We ran GGA-PBEsol on ThPbI6 (P-31c, No. 163) and found that its one-third of the trace of the high-frequency dielectric tensor is 5.799 and its directionally averaged long-wavelength refractive index is 2.408.
We ran r2SCAN+D3(BJ)-ATM on ordered ZrAuAl0.75Ga0.25 (P-43m, No. 215) (remark: doubtful) and found that its one-third of the trace of the high-frequency dielectric tensor is 19.60 and its directionally averaged long-wavelength refractive index is 4.427.
When Na2TiF6 (P-31m, No. 162) is calculated with GGA-PBEsol, the one-third of the trace of the high-frequency dielectric tensor is 2.243, the directionally averaged long-wavelength refractive index is 1.498 and the birefringence Δn (ne − no) is 0.014. Experimentally, Na2TiF6 (hexagonal, P321) has a refractive index of 1.419 (at 589 nm, in the basal plane).
We ran GGA-PBEsol on CaZnCl4 (I41/a, No. 88) and found that its one-third of the trace of the high-frequency dielectric tensor is 3.473, its directionally averaged long-wavelength refractive index is 1.864 and its birefringence Δn (ne − no) is -0.036.